Simulation summary

PBEsol+DMFT gives antiperovskite Mn₄N in Pm3̄m, no. 221 a maximum PM-phase persistent d-shell moment of 3.868 μB and a maximum equal-time d-shell moment of 3.958 μB.
PBEsol+DMFT gives Hf₅MnSb₂ in I4/mcm, no. 140 a maximum PM-phase persistent d-shell moment of 0.744 μB, a maximum equal-time d-shell moment of 2.122 μB and a ratio of the quasiparticle effective mass to the band mass of 1.286.